Simulation summary

Crystal	Space group	Case	Theory	Density of states within about 0.4 eV of the Fermi level [states/eV per atom]
AlCuNi	P3m1	point defect Cd_Cu, 25% Cd	MS2	0.589